Computed values

formula; symmetry; case; theory; remark; result
Co3 Fe1 Mn1 Ni3; P-4m2; -; MEAM (force field); -; volume per atom 11.3 A^3/atom
SiSn; F-43m; +2% uniaxial strain along [111]; revPBE; doubtful: the gap is so narrow that the bands may be crossed or inverted; calculated energy gap 0.04 eV
BaCaZr2O6; Imm2; -2.25% uniaxial strain along [100], other dimensions held; PBE; doubtful; strain energy Es 6.342 meV per atom
As1 In4 P2 Sb1; P-4m2; -; PET-OMat-S (machine-learned potential); -; volume per atom 29.6 A^3/atom
Cd1 Se3 Zn2; P6_3mc; -; PBE; -; calculated energy gap 0.67 eV
Si2GeSn; R3m; -3% biaxial strain in the (10-10) plane; PBE; -; "cell parameter along the c axis 19.73 Å; mass per unit volume 4.320 g/cm³; mean distance to the closest neighbouring atom 2.435 Å; shortest center-to-vertex distance in the Ge coordination polyhedron 2.375 Å; first-shell Ge bond distance (max.) 2.567 Å; strain perpendicular to the (10-10) plane 1.865 %"
Cs2 F3 H3 Pt1; Fmm2; -; r2SCAN; -; volume per atom 19.4 A^3/atom
S10 Sb1 Ta3; P4mm; -; PBEsol; -; volume per atom 37.4 A^3/atom
B1 C2 Ta1; P3m1; -; r2SCAN; -; density of states within about 0.2 eV of the Fermi energy 0.424 states/eV per atom
In1 Li2 V1; P6_3/mmc; at 2 GPa; LDA; -; total magnetic moment per atom 0.62 Bohr magnetons per atom
Al1 In1 N8 Sc6; C2/m; -; SevenNet-0 (machine-learned potential); -; wavenumber of the lowest-lying optical phonon at the Brillouin zone centre (negative if imaginary) -136.8 cm⁻¹
B2 La1 Sc1 Se6; R-3; at the lattice parameters of LaScB2S6; r2SCAN; -; CBM effective mass 0.83 m_0